* Ba2Cu2HfSe4S (Cm): r²SCAN mean distance from S to its nearest neighbour 2.273 Å, mean distance from Se to its nearest neighbour 2.427 Å
* NbOClBr2 (C2), uniaxially strained by -2.4% along [100]: r2SCAN+D3(BJ) energy relative to the unstrained cell 1.118 meV/atom, uniaxial stress, positive in tension -0.617 GPa